Computed values

HSE06 hybrid DFT predicts that HgLi<sub>2</sub>SSe<sub>3</sub>Sn in Cm has a calculated smallest direct gap of 1.885 eV.